Calculated properties

* IrIn in C2/m, (100) surface, 12.0 Å film: MS-PBEl (remark: doubtful: the cells may differ in a second way, such as a distortion that only some of them made, so their differences needn't come from the stated change) density of states within about 0.2 eV of the Fermi level 0.628 states/eV per atom